Experiment gives unstrained SiC (phase not stated) an electron mass of 0.6 m_e. According to GFN1-xTB (tight binding), 24R-SiC [R3m] (-1.5% biaxial strain in the (0001) plane) has an average electron effective mass of 0.58 m_0.

At the GW (G0W0 from PBE) level, tetragonal PbTiO3 [P4mm] shows a calculated E_gap of 3.2 eV.

At the LDA level, HfZrO4 [P21/c] (+2.25% shear strain between [001] and [010]) shows a harmonic average of the effective mass of holes over crystal directions of 1.918 m_0, a ΔE vs. the undeformed cell of 3.577 meV/atom and a τ_shear of 4.131 GPa.

According to PBE+D3(BJ), W2Mo2SeTe7 [Pm] (+1% biaxial strain in the (001) plane) has a cell length a of 6.338 angstrom, a b lattice parameter of 3.481 angstrom, a unit-cell edge length c of 13.26 angstrom, a calculated density of 8.739 g/cm3, an avg. NN distance r_NN of 2.693 angstrom and a shortest Mo–neighbor distance in the first coordination shell of 2.537 angstrom.

According to GW (G0W0 from PBE), Ge₄SSeTe₂ [Pm, No. 6] (-2% biaxial strain in the (001) plane) has a calculated min. direct gap of 0.660 eV.

At the PBE level, MgZnSn₂O₆ [R3, No. 146] (-2% biaxial strain in the (0001) plane) shows a ΔE vs. the undeformed cell of 10.62 meV/atom and a ⟨σ_∥⟩ (tension positive) of -7.097 GPa.

At the PBEsol level, orthorhombic WP₂ (+1.12% shear strain between [100] and [010]) shows an avg. NN distance r_NN of 2.262 angstrom, a shortest P–neighbor distance in the first coordination shell of 2.160 angstrom and a distance from P to its farthest first-shell neighbor of 2.160 angstrom.

At the HSEsol level, La₂PbSnO₆ [R3̄, No. 148] shows a calculated E_gap of 3.4 eV.